DFT results

W₂MoSi₆ (space group C222, orthorhombic) (+0.5% biaxial strain in the (001) plane) was studied in DFT-PBEsol, where its volume equals 13.4 Å³ per atom.
Within DFT-PBEsol, CdZnH₂F₂ (space group Cmmm, orthorhombic) is found to have a theoretical smallest direct gap of 1.137 eV.
Within DFT (LDA), RbKAl2F8 (space group Cmmm) (remark: doubtful) is found to have a hole mass (harmonic mean over directions) of 2.951 m_e.
Within DFT-PBEsol, VCrSe2 (space group C2/m) (+1% biaxial strain in the (001) plane) is found to have a density of states within about 0.4 eV of the Fermi level of 0.651 states/eV per atom and a largest spin moment on one atom of 3.668 μB.
Si₅GeN₈ (space group Pm, monoclinic) (-2.4% uniaxial strain along [010]) was studied in DFT-PBEsol, where its longest distance from N to its first shell of neighbours equals 1.830 Å and its mean transverse strain equals 0.457 %.
Zr3Mo2WN6 (space group P3m1) was studied in SevenNet-l3i5 (machine-learned potential), where its bulk modulus equals 278 GPa.
MnFeCo₃Ni₃ (space group P-4m2, tetragonal) (+2% biaxial strain in the (001) plane, other dimensions held) was studied in DFT-PBE, where its density of states within about 0.2 eV of the Fermi level equals 1.064 states/eV per atom, its spin polarisation near the Fermi level equals -38.45 %, its largest spin moment on one atom equals 3.098 μB, its energy relative to the unstrained cell equals 9.316 meV/atom and its mean in-plane stress, positive in tension equals 6.512 GPa.
In₂GaAlSe₆ (space group P-6m2, hexagonal) was studied in DFT-PBE, where its lowest optical phonon at the zone centre (negative if imaginary) equals -120.1 cm⁻¹.
Within DFT (LDA), MgZn₄O₅ (space group R-3m, rhombohedral) (remark: doubtful) is found to have a hole mass (harmonic mean over directions) of 1.007 m_e.
Within DFT-r2SCAN, Ta₂S₅ (space group Cmmm, orthorhombic) (at 1.5 GPa) is found to have a lattice constant a of 4.867 Å, a lattice constant b of 14.66 Å, a lattice constant c of 4.725 Å, a density of 5.145 g/cm³, a mean distance to the nearest neighbour of 2.371 Å and a shortest distance from S to its first shell of neighbours of 2.332 Å.
Within rev-vdW-DF2, ZnGeO2 (space group P4/nmm) (on the lattice of SnGeO2) is found to have a hole mass (harmonic mean over directions) of 1.012 m_e.
Within DFT (LDA), AlNO₄ (space group I-4, tetragonal) is found to have a volume of 10.1 Å³ per atom.
Within DFT (LDA), PbSiGe₂ (space group P3m1, trigonal) is found to have a lowest optical phonon at the zone centre (negative if imaginary) of 41.95 cm⁻¹.
HfTi₃O₈ (space group P2/m, monoclinic) was studied in DFT-HSE06, where its theoretical band gap equals 3.50 eV.
InGaAlN₃ (space group Imm2, orthorhombic) was studied in PET-OMat-S (machine-learned potential) (remark: without LO-TO splitting), where its top optical phonon equals 668 cm⁻¹.
LuWAs3 (space group R-3c) was studied in DFT-PBEsol, where its density equals 9.359 g/cm³, its mean distance to the nearest neighbour equals 2.560 Å, its lattice constant a equals 7.168 Å, its lattice constant c equals 13.96 Å and its mean distance from the Lu site to its 11 nearest neighbours equals 3.150 Å.